Simulation summary

Ge1 Hf1 Mo1 (Pnma, no. 62), +0.5% uniaxial strain along [010] by SevenNet-l3i5 (machine-learned potential) (remark: without LO-TO splitting) => top zone-centre optical mode 271 cm⁻¹
Bi1 Na3 S4 (I-42m, no. 121) by DFT-r2SCAN => me* 0.69 m0
Mg2BeS3 (Cc) by DFT-HSE06 (remark: without LO-TO splitting) => top zone-centre optical mode 515 cm⁻¹
Ge1 O8 Pb1 Si2 (Immm, no. 71) by LAK => V/N 10 Å³/atom